Simulation summary

Calculations on MnP-type nickel monosilicide (ε_biax = +3% in the (001) plane) with PBEsol yield a λ_e-ph of 0.219 and an electron MFP at 300 K of 14.59 nm. With r2SCAN, we obtain for trigonal LaCuS2 in P3m1, #156 (+2.25% [0001]/[1-100] shear strain) a lowest optical phonon frequency at Γ (imaginary shown as negative) of 50.32 cm^-1.